r²SCAN+rVV10 predicts that In1 Se2 Y1 (#166) has a heat of formation of -1.5 eV per atom.
r²SCAN+rVV10 gives Br1 Sb1 Sr2 (#166) a crystallographic density Dx of 4.33 g cm⁻³, an E_compound − E_competing phases of 45 meV per atom and a cohesive energy of 3.74 eV per atom.
r²SCAN+rVV10 predicts that I1 Sb1 Sr2 (#166) has a G of 16 GPa and a tensile modulus of 40 GPa.
r²SCAN gives LaMnSi2 (Cmcm) a heat of formation of -0.7 eV per atom.
r²SCAN predicts that Cu2 Ge2 Sr1 (#139) has a heat of formation of -0.4 eV per atom.